formula & space group & system & theory & density of states within about 0.2 eV of the Fermi level [states/eV per atom] \\
\hline
orthorhombic niobium tungsten telluride (NbWTe4) & Pmn21 & nanosheet, N = 2 layers & PBE+D3(BJ) & 0.395 \\